Simulation summary

| Crystal | Symmetry | Method | Remark | Formation energy [eV per atom] |
|---|---|---|---|---|
| ScRhH$_6$ | R$\bar{3}$m | PBEsol+SOC | doubtful: it includes the strain energy of another functional's geometry | -0.31 |
| Sc2ZrN | Immm | DFT-PBEsol | - | -0.99 |